Calculated properties

Within HSE12+SOC, Pt7Cu (#225) is found to have a theoretical band gap of 0.0 eV.
Within LDA, ScIn3GaN5 (#160) is found to have a mean electron effective mass of 0.10 electron masses.